Crystal	System	Method	Remark	Stable charge with the Fermi level at the VBM of GaN [e]
V_N near the interfaces of Si3N4 on polar-terminated GaN	3.7 Å into the amorphous Si3N4 from interface 1, the Ga face, (0001), of GaN against Si3N4, at a site bonded to 3 Si	TASK	one site in one model; shallow levels aren't counted; a nearby site is lower; a lower state of another sort isn't counted; the defect moves or rebonds away from this site; includes a wider rearrangement of the stack; probably a metastable form	3